Computed values

formula  space group  system  method  remark  result
substitutional Ru on Ti sites at the (131) twin boundary of C54-TiSi₂  -  substituted atom: Ti, distance to boundary plane: 1.3 Å, area per solute: 0.73 nm², axis convention: a < b < c  DFT-r2SCAN  not checked against measurements  segregation energy from a substitutional site in bulk TiSi2 (negative if bound) 0.20 eV
amorphous MoN with one Mo atom replaced by Cu  -  site-averaged  DFT-r2SCAN  not checked against measurements; a learned potential made the glass; other atoms move most in some hops; sites were chosen for an easy hop of the host's atom  barrier to hop into a neighbouring Mo vacancy 0.37 eV
a Si dangling bond (backed by two Si and one O) with added H near the interface of HfO2/SiO2 on Si(001) (model 2)  -  0.6 Å into the Si from interface 4, the lower (001) face of Si against SiO2  DFT-r2SCAN  one site in one model; a lower structure may be missing; the same calculation in HSE06 missed its lab check  passivation reaction energy (negative if exothermic) exchanging atoms with H2 molecules (Fermi level at mid-gap of Si) -1.33 eV
5-layer stack of BN in Ab Bc Ab Ba Cb stacking  -  atomic planes listed from the bottom, A/B/C for anions and a/b/c for cations  r²SCAN+rVV10  not checked against measurements  conduction band minimum relative to the vacuum above (at M) -1.342 eV; share of the conduction band minimum on layer 1 from the bottom 3 %; share of the conduction band minimum on layer 2 from the bottom 27 %; share of the conduction band minimum on layer 3 from the bottom 36 %; share of the conduction band minimum on layer 4 from the bottom 26 %; share of the conduction band minimum on layer 5 from the bottom 7 %
amorphous InGaZnO_x (In/Ga/Zn molar ratio 1/3/2)  -  O atom (of a hydroxyl; neighbours Ga at 1.90 Å (which has 4 O), Ga at 1.96 Å (4 O); H at 0.995 Å; 0.99 Å from the defect) at an O vacancy holding two H (charge +2; as one H on metal and a hydroxyl; the missing O was bonded to 2 In and 1 Ga; nearest metals Ga at 1.9 Å, In at 2.1 Å, In at 2.2 Å, Ga at 3.2 Å and Ga at 3.2 Å)  DFT-r2SCAN  such values missed their lab check; a learned potential made the glass  quadrupole coupling C_Q of ¹⁷O 6.34 MHz; field-gradient asymmetry η 0.38
amorphous-phase Al₂O₃  -  reaction Al-O + NH3 → Al-NH2 + H-O of one molecule with one Al-O bond, reactant complex, one representative bond of original length 1.82 Å between the attacked Al (bound to 5 O) and the leaving O (bound to 3 Al, at 118° and 132° to the bond)  r²SCAN+rVV10  a learned potential made the glass; other bonds change too  distance from the attacked Al to the leaving O 1.73 Å; distance from the attacked Al to the molecule's N 2.66 Å; distance from the molecule's N to the transferred H 1.05 Å; distance from the leaving O to the transferred H 2.27 Å
low-density amorphous InGaZnO₄ (5.53 g/cm³)  -  9 O atoms (those within 4 Å of the defect) at an O vacancy (charge +2; the missing O was bonded to 1 In and 2 Ga; nearest metals In at 2.1 Å, Ga at 2.6 Å, Ga at 2.6 Å, In at 3.3 Å and Zn at 3.4 Å)  DFT-r2SCAN  not checked against measurements; a learned potential made the glass; without the cell's charged background, about 0.2 eV higher per unit of positive charge  mean initial-state O 1s binding-energy shift (relative to the same atoms without the defect) 0.11 eV
(325̄3) twinning boundary in the WC-type phase of WC  -  -  RPBE  not checked against measurements  grain boundary energy 3.664 J/m²
CoSi2  Fm-3m  W migration by the vacancy mechanism, on Co's site, paired with a vacancy of Co  DFT-r2SCAN  this method missed its lab check; an upper bound; a lower path may be missing  activation energy of diffusion at a fixed vacancy concentration 1.55 eV
a shorted capacitor of wurtzite AlN (0001) between Al(110) electrodes  -  8 cation planes thick, fcc Al strained to fit the film, abrupt single-domain model  r²SCAN+rVV10  not checked against measurements  out-of-plane electric field in the film (negative if it opposes the polarization) 0.2 MV/cm
amorphous In-Ga-Zn oxide (In:Ga:Zn = 1:1:4)  -  Zn atom (neighbours O at 1.97, 1.99, 2.00 and 2.02 Å; nearest metal Zn at 2.80 Å; 4.6 Å from the defect) at an O vacancy (charge +1; the missing O was bonded to 1 Ga and 2 Zn; nearest metals Ga at 1.7 Å, Zn at 1.9 Å, Zn at 2.8 Å, Ga at 3.3 Å and Zn at 3.4 Å)  DFT-r2SCAN  not checked against measurements; a learned potential made the glass; the isotropic part lacks core polarization; this form is never the stable one in HSE06  isotropic ⁶⁷Zn hyperfine coupling 5.5 MHz; principal ⁶⁷Zn hyperfine value (smallest in size) 5.0 MHz; principal ⁶⁷Zn hyperfine value (middle in size) 5.2 MHz; principal ⁶⁷Zn hyperfine value (largest in size) 6.1 MHz
(O₂)_Se in free-standing monolayer 2H-MoSe₂  -  -  rev-vdW-DF2  a lower bound, as the guest's own compounds aren't counted; not checked against measurements  formation energy when neutral (Mo-rich, with O from O2 gas) -2.61 eV; formation energy when neutral (Se-rich, with O from O2 gas) -1.69 eV